Relaxed structures from a DFT study of Hf(CH2)(CH3)Cp2 adsorbed on Hf/N-terminated HfN(100)

They can include metastable forms and reference structures, such as a clean host or a free molecule. Learned potentials proposed many of the starting structures, and made any amorphous part.

A slab (C12H15Hf61N60), relaxed in rev-vdW-DF2 with the first 60 atoms held:
148
Lattice="13.205 0 0 -6.2141 11.6514 0 0 0 27.5" pbc="T T F"
N 0.01 0 6
Hf 8.166 0.388 6
N 3.117 0.777 6
Hf 11.273 1.165 6
N 6.224 1.554 6
Hf 1.175 1.942 6
N 9.331 2.33 6
Hf 4.282 2.719 6
N -0.767 3.107 6
Hf 7.389 3.495 6
N 2.34 3.884 6
Hf 10.496 4.272 6
N 5.447 4.661 6
Hf 0.398 5.049 6
N 8.554 5.437 6
Hf 3.505 5.826 6
N -1.544 6.214 6
Hf 6.613 6.603 6
N 1.563 6.991 6
Hf -3.485 7.379 6
N 4.671 7.768 6
Hf -0.378 8.156 6
N 7.778 8.544 6
Hf 2.729 8.933 6
N -2.32 9.321 6
Hf 5.836 9.71 6
N 0.787 10.098 6
Hf -4.262 10.486 6
N 3.894 10.875 6
Hf -1.155 11.263 6
Hf 0.01 0 8.265
N 8.166 0.388 8.265
Hf 3.117 0.777 8.265
N 11.273 1.165 8.265
Hf 6.224 1.554 8.265
N 1.175 1.942 8.265
Hf 9.331 2.33 8.265
N 4.282 2.719 8.265
Hf -0.767 3.107 8.265
N 7.389 3.495 8.265
Hf 2.34 3.884 8.265
N 10.496 4.272 8.265
Hf 5.447 4.661 8.265
N 0.398 5.049 8.265
Hf 8.554 5.437 8.265
N 3.505 5.826 8.265
Hf -1.544 6.214 8.265
N 6.613 6.603 8.265
Hf 1.563 6.991 8.265
N -3.485 7.379 8.265
Hf 4.671 7.768 8.265
N -0.378 8.156 8.265
Hf 7.778 8.544 8.265
N 2.729 8.933 8.265
Hf -2.32 9.321 8.265
N 5.836 9.71 8.265
Hf 0.787 10.098 8.265
N -4.262 10.486 8.265
Hf 3.894 10.875 8.265
N -1.155 11.263 8.265
Hf 8.181 0.363 10.539
Hf 11.26 1.141 10.527
Hf 1.174 1.943 10.53
Hf 4.28 2.72 10.531
Hf 7.389 3.496 10.531
Hf 10.496 4.273 10.528
Hf 0.399 5.048 10.529
Hf 3.506 5.825 10.53
Hf 6.616 6.599 10.531
Hf -3.484 7.377 10.529
Hf -0.372 8.168 10.534
Hf 2.732 8.963 10.54
Hf 5.814 9.723 10.526
Hf -4.263 10.486 10.53
Hf -1.145 11.256 10.533
N 0.007 -0.001 10.572
N 3.12 0.774 10.569
N 6.231 1.548 10.57
N 9.33 2.322 10.574
N -0.775 3.097 10.575
N 2.339 3.884 10.562
N 5.447 4.66 10.562
N 8.557 5.436 10.563
N -1.538 6.218 10.566
N 1.569 7 10.568
N 4.669 7.773 10.573
N 7.77 8.549 10.574
N -2.321 9.321 10.566
N 0.788 10.099 10.564
N 3.897 10.875 10.605
Hf 0.014 0 12.718
Hf 3.116 0.777 12.72
Hf 6.216 1.562 12.711
Hf 9.329 2.342 12.715
Hf -0.76 3.117 12.719
Hf 2.343 3.882 12.718
Hf 5.45 4.659 12.719
Hf 8.552 5.438 12.719
Hf -1.548 6.213 12.718
Hf 1.56 6.979 12.709
Hf 4.677 7.756 12.713
Hf 7.787 8.538 12.717
Hf -2.324 9.321 12.717
N 8.173 0.397 12.831
N 11.277 1.177 12.798
N -0.384 8.146 12.839
N 2.738 8.927 12.829
N 5.846 9.7 12.801
Hf 0.769 10.094 12.778
N -1.165 11.269 12.843
N 1.171 1.942 12.858
N 4.281 2.718 12.861
N 7.389 3.493 12.864
N 10.498 4.271 12.857
N 0.399 5.048 12.858
N 3.505 5.827 12.862
N 6.614 6.603 12.86
N -3.485 7.378 12.861
N -4.266 10.485 12.859
Hf 3.887 10.872 12.995
H 1.224 9.237 14.916
H 0.871 11.064 14.888
H 10.856 0.325 15.341
H 5.082 10.253 15.282
C 4.226 10.952 15.316
C 0.926 10.136 15.492
H 3.319 7.637 15.572
H 8.797 1.91 15.787
H -0.063 9.952 15.94
C 3.271 8.058 16.577
H 6.459 0.926 16.691
C 8.643 1.406 16.741
Hf 2.737 10.536 16.84
H 5.374 8.717 16.952
H 1.114 7.78 17.118
C 7.413 0.885 17.21
C 4.348 8.628 17.297
C 2.106 8.133 17.388
C 9.638 1.146 17.719
H 10.688 1.419 17.65
C 7.646 0.28 18.471
C 3.848 9.083 18.543
C 2.46 8.766 18.602
C 9.022 0.453 18.79
H 0.686 11.437 19.089
H 4.433 9.557 19.327
H 1.791 8.976 19.433
H 9.511 0.123 19.702

A slab (C12H15Hf61N60), relaxed in rev-vdW-DF2 with the first 60 atoms held:
148
Lattice="13.205 0 0 -6.2141 11.6514 0 0 0 27.5" pbc="T T F"
N 0.01 0 6
Hf 8.166 0.388 6
N 3.117 0.777 6
Hf 11.273 1.165 6
N 6.224 1.554 6
Hf 1.175 1.942 6
N 9.331 2.33 6
Hf 4.282 2.719 6
N -0.767 3.107 6
Hf 7.389 3.495 6
N 2.34 3.884 6
Hf 10.496 4.272 6
N 5.447 4.661 6
Hf 0.398 5.049 6
N 8.554 5.437 6
Hf 3.505 5.826 6
N -1.544 6.214 6
Hf 6.613 6.603 6
N 1.563 6.991 6
Hf -3.485 7.379 6
N 4.671 7.768 6
Hf -0.378 8.156 6
N 7.778 8.544 6
Hf 2.729 8.933 6
N -2.32 9.321 6
Hf 5.836 9.71 6
N 0.787 10.098 6
Hf -4.262 10.486 6
N 3.894 10.875 6
Hf -1.155 11.263 6
Hf 0.01 0 8.265
N 8.166 0.388 8.265
Hf 3.117 0.777 8.265
N 11.273 1.165 8.265
Hf 6.224 1.554 8.265
N 1.175 1.942 8.265
Hf 9.331 2.33 8.265
N 4.282 2.719 8.265
Hf -0.767 3.107 8.265
N 7.389 3.495 8.265
Hf 2.34 3.884 8.265
N 10.496 4.272 8.265
Hf 5.447 4.661 8.265
N 0.398 5.049 8.265
Hf 8.554 5.437 8.265
N 3.505 5.826 8.265
Hf -1.544 6.214 8.265
N 6.613 6.603 8.265
Hf 1.563 6.991 8.265
N -3.485 7.379 8.265
Hf 4.671 7.768 8.265
N -0.378 8.156 8.265
Hf 7.778 8.544 8.265
N 2.729 8.933 8.265
Hf -2.32 9.321 8.265
N 5.836 9.71 8.265
Hf 0.787 10.098 8.265
N -4.262 10.486 8.265
Hf 3.894 10.875 8.265
N -1.155 11.263 8.265
Hf 8.181 0.411 10.527
Hf 11.251 1.177 10.526
Hf 1.179 1.94 10.531
Hf 4.282 2.718 10.531
Hf 7.419 3.493 10.539
Hf 10.471 4.255 10.539
Hf 0.4 5.049 10.53
Hf 3.502 5.827 10.531
Hf 6.623 6.597 10.533
Hf -3.493 7.368 10.534
Hf -0.378 8.155 10.53
Hf 2.727 8.933 10.53
Hf 5.835 9.71 10.531
Hf -4.259 10.486 10.529
Hf -1.157 11.263 10.528
N 0.003 0.005 10.574
N 3.119 0.775 10.563
N 6.23 1.558 10.573
N 9.332 2.328 10.605
N -0.773 3.106 10.573
N 2.34 3.884 10.562
N 5.455 4.657 10.57
N 8.554 5.436 10.564
N -1.549 6.204 10.569
N 1.562 6.992 10.562
N 4.674 7.766 10.569
N 7.778 8.545 10.566
N -2.322 9.315 10.566
N 0.792 10.11 10.575
N 3.893 10.878 10.572
Hf 3.116 0.778 12.719
Hf 6.213 1.55 12.714
Hf -0.753 3.106 12.713
Hf 2.343 3.882 12.719
Hf 5.436 4.664 12.71
Hf -1.534 6.222 12.711
Hf 1.566 6.989 12.718
Hf 4.67 7.768 12.72
Hf 7.776 8.548 12.717
Hf -2.321 9.325 12.718
Hf 0.782 10.086 12.719
Hf 3.896 10.871 12.718
Hf -6.195 11.646 12.717
N 8.158 0.379 12.799
N 11.286 1.16 12.802
N 7.385 3.485 12.831
N 10.506 4.267 12.828
Hf 8.548 5.455 12.778
N 6.603 6.608 12.843
N -3.479 7.388 12.839
N 1.175 1.94 12.86
N 4.284 2.72 12.864
N 0.397 5.048 12.861
N 3.505 5.827 12.861
N -0.378 8.156 12.858
N 2.727 8.936 12.857
N 5.836 9.713 12.859
N -4.261 10.487 12.861
N -1.153 11.262 12.857
Hf 9.331 2.338 12.995
H 7.716 4.936 14.907
H 9.517 5.401 14.897
H 8.711 1.158 15.32
H 10.441 1.585 15.302
C 9.419 2.008 15.319
C 8.587 5.294 15.491
H -1.229 4.032 15.601
H 6.243 2.507 15.698
H 8.338 6.272 15.932
C -1.662 4.026 16.602
C 6.646 2.743 16.683
Hf 9.064 3.508 16.848
H 6.174 4.921 16.892
H -2.31 6.153 16.858
H 11.794 1.9 17.255
C 6.612 4.017 17.307
C -2.234 5.145 17.259
H 7.487 0.786 17.37
C 11.444 2.906 17.467
C 7.301 1.839 17.558
C 10.496 4.718 18.521
C 7.268 3.91 18.557
C 7.692 2.559 18.714
C 10.791 3.329 18.651
H 7.409 4.714 19.275
H 10.006 5.341 19.265
H 10.582 2.709 19.518
H 8.2 2.145 19.58

A slab (C12H15Hf61N60), relaxed in rev-vdW-DF2 with the first 60 atoms held:
148
Lattice="13.205 0 0 -6.2141 11.6514 0 0 0 27.5" pbc="T T F"
N 0.01 0 6
Hf 8.166 0.388 6
N 3.117 0.777 6
Hf 11.273 1.165 6
N 6.224 1.554 6
Hf 1.175 1.942 6
N 9.331 2.33 6
Hf 4.282 2.719 6
N -0.767 3.107 6
Hf 7.389 3.495 6
N 2.34 3.884 6
Hf 10.496 4.272 6
N 5.447 4.661 6
Hf 0.398 5.049 6
N 8.554 5.437 6
Hf 3.505 5.826 6
N -1.544 6.214 6
Hf 6.613 6.603 6
N 1.563 6.991 6
Hf -3.485 7.379 6
N 4.671 7.768 6
Hf -0.378 8.156 6
N 7.778 8.544 6
Hf 2.729 8.933 6
N -2.32 9.321 6
Hf 5.836 9.71 6
N 0.787 10.098 6
Hf -4.262 10.486 6
N 3.894 10.875 6
Hf -1.155 11.263 6
Hf 0.01 0 8.265
N 8.166 0.388 8.265
Hf 3.117 0.777 8.265
N 11.273 1.165 8.265
Hf 6.224 1.554 8.265
N 1.175 1.942 8.265
Hf 9.331 2.33 8.265
N 4.282 2.719 8.265
Hf -0.767 3.107 8.265
N 7.389 3.495 8.265
Hf 2.34 3.884 8.265
N 10.496 4.272 8.265
Hf 5.447 4.661 8.265
N 0.398 5.049 8.265
Hf 8.554 5.437 8.265
N 3.505 5.826 8.265
Hf -1.544 6.214 8.265
N 6.613 6.603 8.265
Hf 1.563 6.991 8.265
N -3.485 7.379 8.265
Hf 4.671 7.768 8.265
N -0.378 8.156 8.265
Hf 7.778 8.544 8.265
N 2.729 8.933 8.265
Hf -2.32 9.321 8.265
N 5.836 9.71 8.265
Hf 0.787 10.098 8.265
N -4.262 10.486 8.265
Hf 3.894 10.875 8.265
N -1.155 11.263 8.265
Hf 8.181 0.411 10.527
Hf 11.251 1.178 10.526
Hf 1.179 1.94 10.531
Hf 4.282 2.719 10.531
Hf 7.418 3.494 10.539
Hf 10.471 4.255 10.54
Hf 0.4 5.049 10.53
Hf 3.502 5.827 10.531
Hf 6.623 6.597 10.533
Hf -3.493 7.368 10.534
Hf -0.378 8.156 10.529
Hf 2.727 8.933 10.53
Hf 5.835 9.711 10.531
Hf -4.259 10.486 10.529
Hf -1.157 11.263 10.528
N 0.003 0.005 10.575
N 3.119 0.775 10.563
N 6.23 1.558 10.574
N 9.332 2.328 10.605
N -0.773 3.106 10.574
N 2.34 3.884 10.562
N 5.455 4.658 10.57
N 8.554 5.436 10.564
N -1.549 6.205 10.568
N 1.562 6.992 10.562
N 4.674 7.766 10.569
N 7.778 8.545 10.566
N -2.322 9.315 10.566
N 0.792 10.11 10.575
N 3.893 10.878 10.572
Hf 3.116 0.778 12.719
Hf 6.213 1.55 12.714
Hf -0.754 3.107 12.713
Hf 2.343 3.883 12.719
Hf 5.436 4.664 12.71
Hf -1.535 6.223 12.71
Hf 1.566 6.989 12.718
Hf 4.669 7.769 12.72
Hf 7.776 8.548 12.717
Hf -2.321 9.325 12.718
Hf 0.782 10.087 12.719
Hf 3.896 10.872 12.718
Hf -6.195 11.646 12.718
N 8.157 0.379 12.797
N 11.286 1.161 12.802
N 7.384 3.486 12.83
N 10.506 4.267 12.83
Hf 8.549 5.455 12.778
N 6.603 6.609 12.843
N -3.479 7.389 12.839
N 1.175 1.94 12.86
N 4.284 2.72 12.864
N 0.397 5.049 12.862
N 3.505 5.827 12.861
N -0.378 8.156 12.858
N 2.727 8.936 12.857
N 5.836 9.714 12.859
N -4.261 10.487 12.861
N -1.153 11.262 12.857
Hf 9.33 2.338 12.995
H 7.735 4.914 14.887
H 9.516 5.451 14.919
H 8.699 1.153 15.334
H 10.428 1.574 15.286
C 9.408 2.002 15.315
C 8.581 5.297 15.493
H -1.303 4.37 15.597
H 6.31 2.276 15.752
H 8.282 6.258 15.939
C -1.702 4.206 16.599
C 6.684 2.623 16.715
H 6.108 4.785 16.71
Hf 9.066 3.507 16.842
H 11.912 2.037 16.959
C 6.581 3.945 17.212
H -2.477 6.234 17.152
C 11.504 2.981 17.309
C -2.322 5.191 17.415
H 7.609 0.782 17.589
C 7.369 1.837 17.679
C 7.22 3.989 18.477
C 10.859 3.197 18.553
C 10.485 4.571 18.622
C 7.699 2.68 18.769
H 7.313 4.864 19.114
H 10.713 2.451 19.331
H 9.979 5.055 19.454
H 8.215 2.377 19.676

A slab (C12H15Hf61N60), relaxed in rev-vdW-DF2 with the first 60 atoms held:
148
Lattice="13.205 0 0 -6.2141 11.6514 0 0 0 27.5" pbc="T T F"
N 0.01 0 6
Hf 8.166 0.388 6
N 3.117 0.777 6
Hf 11.273 1.165 6
N 6.224 1.554 6
Hf 1.175 1.942 6
N 9.331 2.33 6
Hf 4.282 2.719 6
N -0.767 3.107 6
Hf 7.389 3.495 6
N 2.34 3.884 6
Hf 10.496 4.272 6
N 5.447 4.661 6
Hf 0.398 5.049 6
N 8.554 5.437 6
Hf 3.505 5.826 6
N -1.544 6.214 6
Hf 6.613 6.603 6
N 1.563 6.991 6
Hf -3.485 7.379 6
N 4.671 7.768 6
Hf -0.378 8.156 6
N 7.778 8.544 6
Hf 2.729 8.933 6
N -2.32 9.321 6
Hf 5.836 9.71 6
N 0.787 10.098 6
Hf -4.262 10.486 6
N 3.894 10.875 6
Hf -1.155 11.263 6
Hf 0.01 0 8.265
N 8.166 0.388 8.265
Hf 3.117 0.777 8.265
N 11.273 1.165 8.265
Hf 6.224 1.554 8.265
N 1.175 1.942 8.265
Hf 9.331 2.33 8.265
N 4.282 2.719 8.265
Hf -0.767 3.107 8.265
N 7.389 3.495 8.265
Hf 2.34 3.884 8.265
N 10.496 4.272 8.265
Hf 5.447 4.661 8.265
N 0.398 5.049 8.265
Hf 8.554 5.437 8.265
N 3.505 5.826 8.265
Hf -1.544 6.214 8.265
N 6.613 6.603 8.265
Hf 1.563 6.991 8.265
N -3.485 7.379 8.265
Hf 4.671 7.768 8.265
N -0.378 8.156 8.265
Hf 7.778 8.544 8.265
N 2.729 8.933 8.265
Hf -2.32 9.321 8.265
N 5.836 9.71 8.265
Hf 0.787 10.098 8.265
N -4.262 10.486 8.265
Hf 3.894 10.875 8.265
N -1.155 11.263 8.265
Hf 8.15 0.414 10.539
Hf 11.263 1.172 10.533
Hf 1.177 1.942 10.531
Hf 4.304 2.705 10.527
Hf 7.386 3.465 10.539
Hf 10.49 4.261 10.534
Hf 0.397 5.051 10.529
Hf 3.502 5.828 10.531
Hf 6.612 6.603 10.53
Hf -3.486 7.379 10.53
Hf -0.378 8.154 10.528
Hf 2.729 8.932 10.531
Hf 5.839 9.707 10.531
Hf -4.261 10.485 10.53
Hf -1.142 11.287 10.527
N 0.007 0.002 10.568
N 3.12 0.777 10.572
N 6.221 1.553 10.605
N 9.33 2.329 10.564
N -0.766 3.107 10.566
N 2.349 3.879 10.575
N 5.45 4.655 10.575
N 8.548 5.427 10.571
N -1.549 6.21 10.567
N 1.561 6.992 10.563
N 4.671 7.767 10.563
N 7.779 8.543 10.562
N -2.312 9.331 10.575
N 0.788 10.105 10.572
N 3.888 10.88 10.568
Hf 0.012 -0.001 12.719
Hf 3.113 0.777 12.718
Hf -0.763 3.107 12.717
Hf 2.332 3.889 12.718
Hf 5.441 4.672 12.715
Hf 8.557 5.449 12.713
Hf -1.54 6.214 12.718
Hf 1.566 6.99 12.718
Hf 4.669 7.769 12.719
Hf 7.774 8.545 12.718
Hf -2.328 9.311 12.719
Hf 0.789 10.086 12.712
Hf 3.903 10.866 12.708
N 8.16 0.379 12.829
N 11.283 1.159 12.843
Hf 9.35 2.333 12.778
N 4.272 2.727 12.803
N 7.38 3.501 12.829
N 10.501 4.281 12.839
N -1.159 11.25 12.797
N 1.179 1.943 12.859
N 0.399 5.05 12.861
N 3.504 5.824 12.86
N 6.613 6.601 12.861
N -3.486 7.379 12.858
N -0.38 8.157 12.857
N 2.729 8.935 12.865
N 5.837 9.71 12.861
N -4.258 10.486 12.857
Hf 6.232 1.555 12.995
H 9.334 1.365 14.906
H 8.812 3.151 14.904
H 5.473 0.444 15.286
C 5.907 1.461 15.316
H 5.063 2.176 15.33
C 9.195 2.293 15.494
H 1.878 10.582 15.54
H 6.344 4.607 15.764
H 10.162 2.576 15.936
C 1.799 10.981 16.552
C 6.615 4.195 16.736
Hf 7.413 1.785 16.846
H 8.792 4.693 16.884
H 10.102 0.029 16.951
H -0.35 10.646 17.073
C 7.906 4.238 17.32
C 2.862 11.562 17.291
C 0.631 11.018 17.352
H 4.691 3.319 17.468
C 5.747 3.516 17.629
C 8.562 0.329 18.54
C 7.847 3.565 18.564
C 0.963 11.648 18.577
C 6.507 3.123 18.758
H 9.126 0.811 19.334
H 8.675 3.425 19.255
H 6.502 0.162 19.412
H 6.126 2.598 19.629
